[r2SCAN+D3(BJ)] MoVTe4 (Cm), two-dimensional structure, 1 layer: average nearest-neighbour interatomic distance = 2.707 angstrom, out-of-plane distance between the outermost atoms = 4.119 angstrom, cell length a = 3.313 angstrom, b = 6.365 angstrom
[r2SCAN meta-GGA] HfPd2Cu (I4/mmm), (100) surface, 3.9 Å film: average nearest-neighbour interatomic distance = 2.705 angstrom, z_max − z_min of the slab's atomic positions = 1.949 angstrom, shortest interatomic distance d_min = 2.704 angstrom
[r2SCAN meta-GGA] Ti3Pd2 (P4/mmm), (110) face, 8.0 Å film (remark: doubtful): average nearest-neighbour interatomic distance = 2.701 angstrom, z_max − z_min of the slab's atomic positions = 6.199 angstrom, shortest interatomic distance d_min = 2.652 angstrom
[DFT (PBEsol)] AgTeSe4 (P2/c), (110) face, 7.9 Å film: average nearest-neighbour interatomic distance = 2.461 angstrom, z_max − z_min of the slab's atomic positions = 6.000 angstrom, shortest interatomic distance d_min = 2.350 angstrom
[HSE06 hybrid DFT] GaAl4PAs4 (Cm), (010) surface, 6.0 Å film: average nearest-neighbour interatomic distance = 2.404 angstrom, z_max − z_min of the slab's atomic positions = 4.468 angstrom, shortest interatomic distance d_min = 2.323 angstrom
[DFT (PBEsol)] MnGe4Se5 (I4), (100) face, 8.7 Å film: average nearest-neighbour interatomic distance = 2.580 angstrom, z_max − z_min of the slab's atomic positions = 7.785 angstrom, shortest interatomic distance d_min = 2.552 angstrom
[r2SCAN meta-GGA] Ag2CuAl2 (R-3m), (10-11) face, 7.4 Å film: average nearest-neighbour interatomic distance = 2.525 angstrom, z_max − z_min of the slab's atomic positions = 6.425 angstrom, shortest interatomic distance d_min = 2.447 angstrom
[r2SCAN meta-GGA] TiNb3C2As2 (P3m1), (11-20) face, 6.5 Å film: average nearest-neighbour interatomic distance = 2.234 angstrom, z_max − z_min of the slab's atomic positions = 5.667 angstrom, shortest interatomic distance d_min = 2.090 angstrom
[DFT (PBEsol)] MnAu8Cu2 (C2/m), (110) face, 7.7 Å film: average nearest-neighbour interatomic distance = 2.650 angstrom, z_max − z_min of the slab's atomic positions = 7.071 angstrom, shortest interatomic distance d_min = 2.618 angstrom
[HSE06 hybrid DFT] Rb2LiCrBr6 (P-3m1), (10-10) face, 18.9 Å film: average nearest-neighbour interatomic distance = 2.744 angstrom, z_max − z_min of the slab's atomic positions = 17.04 angstrom, shortest interatomic distance d_min = 2.511 angstrom
[r2SCAN meta-GGA] Hf2NiCu3Al2 (P3m1), (11-20) face, 6.2 Å film: average nearest-neighbour interatomic distance = 2.507 angstrom, z_max − z_min of the slab's atomic positions = 4.393 angstrom, shortest interatomic distance d_min = 2.363 angstrom
[r2SCAN meta-GGA] YbNi2P2 (I4/mmm), (100) face, 11.5 Å film: average nearest-neighbour interatomic distance = 2.350 angstrom, z_max − z_min of the slab's atomic positions = 9.773 angstrom, shortest interatomic distance d_min = 2.168 angstrom
[r2SCAN meta-GGA] Nb4Ir5Zn (P4/mmm), (110) surface, 8.1 Å film: average nearest-neighbour interatomic distance = 2.619 angstrom, z_max − z_min of the slab's atomic positions = 7.000 angstrom, shortest interatomic distance d_min = 2.573 angstrom
[DFT (PBEsol)] ordered CoGa0.75Al0.25 (P4/mmm), (110) face, 10.0 Å film: average nearest-neighbour interatomic distance = 2.415 angstrom, z_max − z_min of the slab's atomic positions = 8.424 angstrom, shortest interatomic distance d_min = 2.356 angstrom
[HSE06 hybrid DFT] HgZn2S3 (Imm2), (100) surface, 7.8 Å film: average nearest-neighbour interatomic distance = 2.323 angstrom, z_max − z_min of the slab's atomic positions = 6.357 angstrom, shortest interatomic distance d_min = 2.267 angstrom
[DFT (PBEsol)] MnFeSi (P-62m), (10-10) face, 21.8 Å film: average nearest-neighbour interatomic distance = 2.333 angstrom, z_max − z_min of the slab's atomic positions = 20.49 angstrom, shortest interatomic distance d_min = 2.245 angstrom